Calculated properties

freestanding ZnO thin film with (10-10) orientation and 6 cation layers derived from the wurtzite structure (P63mc), 2×1, bare, 1 Ca for Zn per cell (34 Å²), dopants in the middle layers of the film; one-shot HSE06 on r2SCAN+rVV10 orbitals and geometries (remark: not checked against measurements; the k-mesh can miss a band edge); IP (surface with the higher vacuum level) 7.06 eV; ionisation energy on the lower-vacuum-level side 6.92 eV; electron affinity Eea of the termination with the higher vacuum energy 4.56 eV; lower-vacuum-level-side electron affinity 4.42 eV; calculated electronic band gap (counting any surface states) 2.5 eV
Mo(C6H6)2 adsorbed on Mo(321) precovered with 10.8 NH per nm², 1.67 nm² cell; RPBE//rev-vdW-DF2 (remark: the same calculation in rev-vdW-DF2 missed its lab check on clean surfaces; an adsorbed state may be short-lived; it may split as it lands; an adsorbate's ring lies on the surface, and has nearly left its metal; it binds differently on the clean surface); ΔΔE_ads vs. clean surface (positive = weaker binding) 2.97 eV
the reaction SiH3N(CH3)2* → N(CH3)2* + SiH3* on Si-terminated NbSi2(10-12) precovered with 6.5 Br per nm², 1.53 nm² cell; RPBE//rev-vdW-DF2 (remark: the surface itself rearranges); energy of the activated complex relative to the reactant in the gas phase 3.08 eV
AlN(0001) with OH (θ = 3/4) and H2O (θ = 1/4) coadsorbed on separate top-layer Al atoms, Cl atom (bonded to Al; accepting an H bond from O; one of 3 alike) of intact adsorbed AlCl3, surface coverage 1.00 nm⁻²; r2SCAN ΔSCF on r2SCAN+rVV10 geometries (remark: its lab check passed, but had no case like this; the slab has an unscreened polarization field; the surface is metastable, as it has a lower form; the slab's own field lowers the top's lines by roughly 0.55 eV against the substrate's; a bond of the surface opens); Cl 2p3/2 BE (vs. E_vac of the adsorbate-free surface, one-point calibration to experiment) 202.63 eV
surface reaction MoF5(a) → MoF4(a) + F(a) on the Si termination of Mo3Si(110) in the presence of 17.7 preadsorbed Si atoms per nm², slab cell with a surface area of 1.35 nm²; harmonic transition-state theory on r2SCAN+rVV10//rev-vdW-DF2 (remark: the same calculation in rev-vdW-DF2 missed its lab check on clean surfaces' barriers; the surface itself rearranges; the barrier may be too high, as the path starts above the reactants' lowest state; the search may have missed a lower arrangement of the layer; the barrier may be too low, as DFT didn't follow the whole path); log10 of the forward rate constant in s⁻¹ at 200 °C 7.7; log10 of the forward rate constant in s⁻¹ at 300 °C 8.6; log10 of the forward rate constant in s⁻¹ at 400 °C 9.2; base-10 logarithm of the per-site reverse rate constant in s⁻¹ at 300 °C and unit coverages 4.0
initially clean monoclinic WO3(001) with 5.5 O atoms per nm² replaced by S, 1.08 nm² slab cell; r2SCAN+rVV10; number of severed backbonds in the slab cell 0
α-cristobalite SiO2(101) with 4.9 single silanols per nm², reaction Mg-O-H* + Ti(OMe)4 → Mg-O-Ti(OMe)3* + MeOH (next cycle's ligand exchange; following O-H* + MgCp2 → O-Mg(C5H5)* + CpH and then O-Mg(C5H5)* + H2O → O-Mg(OH)* + CpH; the grafted Mg is bonded to two O and one OH of the surface), 1.63 nm² cell; HSE06-D3(BJ)//r2SCAN+rVV10 with a ωB97M-V cluster correction (remark: not checked against measurements; the starting surface has a lower form); E_ads before reaction (negative = bound) -2.10 eV; energy of the separated products relative to the separated reactants -0.91 eV; energy of the adsorbed products relative to the separated reactants, prior to desorption -1.75 eV; desorption energy of the gas-phase product 0.84 eV
the reaction Si2H6* → 2 SiH3* on Si/Ti-terminated Ti5Si3(0001); harmonic transition-state theory on RPBE//rev-vdW-DF2 (remark: the program warned about an electronic state; it probably has a faster way to split; no saddle, as the path falls straight to the products); log10 of the forward rate constant in s⁻¹ at 200 °C 7.8; log10 of the forward rate constant in s⁻¹ at 300 °C 8.4; log10 of the forward rate constant in s⁻¹ at 400 °C 8.8; base-10 logarithm of the per-site reverse rate constant in s⁻¹ at 300 °C and unit coverages -2.3; reactive sticking coefficient at 300 °C (log10) 0.0
BN (boron nitride) (space group F-43m, no. 216), Ti_B defect, total magnetic moment 0 μB for q = +1 and 1 μB for q = 0; HISS (remark: such values missed their lab check); vertical emission energy for recombination of a conduction band electron with the defect in charge state +1 2.65 eV; vertical photoionisation energy for electron release from charge state 0 3.80 eV; vertical luminescence energy for valence-band hole capture, initial defect charge 0 2.85 eV; vertical optical ionization energy, hole to the valence band, initial charge state +1 4.00 eV
amorphous Ga-Zn-O with Ga:Zn = 5:1, O atom (neighbours Ga at 1.86 Å (which has 4 O), Ga at 1.89 Å (3 O), Ga at 2.15 Å (5 O); 3.18 Å from the defect) at an O vacancy holding one H (charge -1; as H on metal; the missing O was bonded to 3 Ga and 1 Zn; nearest metals Ga at 1.6 Å, Ga at 1.7 Å, Ga at 2.3 Å, Zn at 2.6 Å and Ga at 3.4 Å); r2SCAN (remark: such values missed their lab check; a learned potential made the glass; metals trap two of the electrons); ¹⁷O C_Q 4.10 MHz; electric field gradient asymmetry parameter 0.84
an In dangling bond (backed by two As and one O) with added F near the interface of Al2O3 on In-terminated InAs(001), 0.5 Å into the InAs from interface 2, the lower cation-terminated (001) face of InAs against Al2O3; HSE06 (remark: one site in one model; the passivant also bonds to other atoms); total spin magnetization in charge state 0 0.00 μ_B; d_min of the F atom (bond to Al, q = 0) 1.884 angstrom; intrinsic atomic orbital charge, F atom, q = 0 -0.51 e
rearrangement cyclo[C(CH3)(NCH3)N(CH3)Si]* → SiN(C(CH3)(NCH3))(CH3)* on Ni (111); r2SCAN+rVV10//rev-vdW-DF2 (remark: not checked against measurements; a bond is so stretched that an adsorbate may be little more than its pieces); ΔrE for separately adsorbed species -0.52 eV
gaseous SnCl(NH2)2, name: diamidochlorotin; binary-encounter-Bethe (BEB) theory on G0W0 levels//ωB97X-D3(BJ) (remark: not checked against measurements); total electron impact ionisation cross-section at 70 eV 13.4 Å²; total electron impact ionisation cross-section at 100 eV 12.8 Å²; total electron impact ionisation cross-section at 200 eV 9.85 Å²; total electron impact ionisation cross-section at 500 eV 5.64 Å²; total electron impact ionisation cross-section at 1000 eV 3.38 Å²
amorphous In-Ga-Zn-O (In:Ga:Zn = 1:4:1), O atom (bonded to 1 In and 2 Ga at 1.86 to 2.18 Å), undefected host, quenched structure no. 8; LAK on r2SCAN geometries (remark: such values missed their lab check; a learned potential made the glass; the sign means little, as η is near 1); ¹⁷O C_Q 4.25 MHz
TiN(111), with a full layer of NH in the places of the next N, Cl atom (in AlCl2; bonded to Al; accepting an H bond from N; one of 2 alike) of the adsorbed product of the step N-H* + AlCl3 → N-AlCl2* + HCl, coverage 1.08 per nm²; r2SCAN on r2SCAN+rVV10 geometries (remark: an idealized termination; the product may have lower forms); ground-state q_Bader(Cl) -0.81 e; net Bader charge of the core-ionized chlorine atom, core-hole charge included -0.03 e; Bader electrons gained by the adsorbate upon core-hole creation (overestimates the charge transfer) 0.27; initial-state Cl 2p3/2 CLS range over like atoms (max − min) 0.13 eV
Na-Ga co-doped h-BN-like ZnO (4.17% Na, 4.17% Ga of cation sites), constrained to be planar, stress-free, Zn44Na2Ga2O48 SQS supercell, one configuration; r2SCAN+rVV10; mean Zn charge state from Bader partitioning, positive for electron loss 1.31 e; mean Na charge state from Bader partitioning, positive for electron loss 0.85 e; mean Ga charge state from Bader partitioning, positive for electron loss 1.94 e; mean O charge state from Bader partitioning, positive for electron loss -1.32 e
amorphous In-Zn-O with In:Zn = 1:3, Zn atom (bonded to 4 O; 3.93 Å from the defect) at two interstitial H from a split H2 (charge 0; as one H on metal and a hydroxyl; the metals nearest to either H are Zn at 1.6 Å, Zn at 1.7 Å, Zn at 2.5 Å, Zn at 2.5 Å and In at 2.7 Å); HSE06 on r2SCAN geometries (remark: such values missed their lab check; a learned potential made the glass; includes a lasting rearrangement of the glass); C_Q (e²qQ/h) of ⁶⁷Zn -16.6 MHz
W (tungsten) (space group Pm-3n, no. 223), I_i defect, I2 partial pressure of 1 bar, provided no compound precipitates; RPBE on rescaled r2SCAN geometries (remark: not checked against measurements; the small cell strains the interstitial, raising its energy); log10 of the iodine solubility (atoms per host atom) at 100 °C -163.4; log10 of the iodine solubility (atoms per host atom) at 400 °C -92.7; log10 of the iodine solubility (atoms per host atom) at 800 °C -59.9
Al3Zr (zirconium trialuminide) (space group I4/mmm, no. 139), free-standing 3.66 nm thick (001) film, D0_23, 25-layer slab, both surfaces Al-terminated, cut 2.14 Å above the underlying Al/Zr layer, T = 300 K, transport along [010]; PBEsol + non-self-consistent spin-orbit coupling on rescaled r2SCAN geometries (remark: not checked against measurements); ballistic electrical conductance per unit transverse length 21.1 G₀/nm; ballistic conductance per unit area 0.448 ×10¹⁵ S/m²; per-area ballistic conductance ratio (G/A)/(G/A)_bulk 1.02; ratio of electrical conductivity to that of the bulk for a common constant relaxation time 0.943
RhSi (space group Pnma), Be on Si's site; optB86b-vdW on r2SCAN geometries (remark: not checked against measurements); heat of solution of beryllium (references: bulk Be and bulk Si) 1.08 eV
the aqueous cleavage of the Cd-Te bond of Cd(OH)(H2O)2-TeH (a cluster model of CdTe) by HBr, 3 further explicit waters, etchant at 1 mol/L, its parts already together, a path on which the metal first binds the new group; ωB97M-V/SMD//B3LYP-D4 (remark: this method missed its lab check; a structure keeps a stray imaginary mode; includes the metal's uptake of water; the metal may hold too few waters); electronic energy of the entrance-channel complex relative to the separated-reactant asymptote -147.7 kJ/mol; electronic energy change from the separated reactants to the first transition state (forming the Cd-Br bond) -139.5 kJ/mol; electronic energy change from separated reactants to the intermediate in which the metal has gained a ligand other than water and the bond is still intact -168.4 kJ/mol; electronic energy of the second transition state relative to the separated reactants (Cd-O forms and Cd-Te breaks) -111.2 kJ/mol; product complex (PC) electronic energy relative to infinitely separated reactants -112.4 kJ/mol
(001) SnF4, ligand transfer F* + Hhfac → hfac* + HF, which hands hfac to a top Sn atom (originally bonded to 6 F), 1.65 nm² slab cell; ωB97M-V//r2SCAN+rVV10 (remark: r2SCAN+rVV10 missed its lab check on barriers; a higher saddle may lie on the way); ΔE‡ relative to the adsorbed state 0.54 eV; ETS − E_separated reactants -0.10 eV; reverse activation barrier relative to the adsorbed products 0.01 eV
O_i point defect near the interface of a-HfO2 on a-InGaZnO4, a-HfO2 at 3.8 Å from interface 1, charge state +2: 3 Hf, charge state -2: 1 Ga + 2 Hf + 1 In; HISS (remark: one site in one model; the defect moves or rebonds away from this site; the same calculation in HSE06 missed its lab check); defect effective U parameter centered on charge state 0 1.76 eV
MgZnSe2 (space group P-4m2), Ti on Mg's site, an ordered alloy; DD-RSH-CAM (remark: this method missed its lab check on levels); emission linewidth at 300 K for hole capture by the 0 charge state 0.38 eV